crystal	system	functional	remark	E_elec(PC) rel. to isolated reactants [kJ mol⁻¹]
aqueous Al(OH)₂(H₂O)-PH₂ + HBr reaction (Al–P cleavage, AlP cluster model)	explicit solvation by 3 extra waters, 1 molar etchant in preassociated form, bond from metal to entering group formed first	ωB97M-V/SMD//B3LYP-D4	this method missed its lab check; includes the metal's uptake of water; the metal may hold too few waters	-130.6
aqueous cleavage of the Si-Si bond of SiH2(NH2)-SiH3 (a cluster model of silicon-rich nitride) by water	associative reaction in pure water with 3 more waters included explicitly	ωB97M-V/SMD//B3LYP-D4	this method missed its lab check	-161.2
aqueous cleavage of the In-O bond of In(OH)₂(H₂O)-OSn(OH)₃ (a cluster model of an oxide of In, Ga, Zn or Sn, such as IGZO or ITO) by HF	3 additional explicit waters, etchant concentration 1 mol/L, via initial coordination of the entering group to the metal	ωB97M-V/SMD//B3LYP-D4	this method missed its lab check; a structure keeps a stray imaginary mode; includes the metal's uptake of water; the metal may hold too few waters; forms with a further bridge, which can be much lower, were left out	-159.3
aqueous-phase rupture of the Si–Ge linkage in SiH(OH)₂-GeH₃, a cluster mimicking SiGe, by OH⁻ in the presence of N(CH₃)₄⁺	1 M pre-complexed etchant, +3 explicit H2O, associative route	ωB97M-V/SMD//B3LYP-D4	this method missed its lab check	-171.8